Computed values

Task: estimate the PBE+U result for CoNb2O6 (space group P42/mnm).
Answer: largest spin moment on one atom 2.638 μB

Task: estimate the optB86b-vdW result for Ti2CN (space group R-3m) (at 10 GPa).
Answer: density of states within about 0.2 eV of the Fermi level 0.315 states/eV per atom and mean Fermi velocity 6.222 10⁵ m/s

Q: What does PET-OMat-S (machine-learned potential) give for FeCoNi2 (space group Pmm2, #25) (remark: without LO-TO splitting)?
A: The highest zone-center phonon is 277 cm⁻¹.

Q: What does DFT-PBEsol give for InGaN2 (space group P3m1, #156)?
A: The lattice constant a is 3.354 Å, the lattice constant c is 5.501 Å, the density is 6.587 g/cm³, the mean distance to the nearest neighbour is 1.993 Å, the shortest distance from In to its first shell of neighbours is 2.103 Å and the longest distance from In to its first shell of neighbours is 2.171 Å.